Simulation summary

crystal & space group & method & result \\
\hline
tetragonal La₄Pt₂O & #139 & r²SCAN & ⟨V_Bader⟩(La) 23.5 Å^3; ⟨V_Bader⟩(Pt) 37.3 Å^3; ⟨V_Bader⟩(O) 12.7 Å^3 \\
triclinic C₆H₁₂O₁₄P₂Zn & #2 & r²SCAN+rVV10 & elastic modulus c44 13.0 GPa; elastic modulus c55 28.9 GPa; elastic modulus c66 20.4 GPa; elastic modulus c14 -1.5 GPa; elastic modulus c15 -10.7 GPa; elastic modulus c16 0.0 GPa \\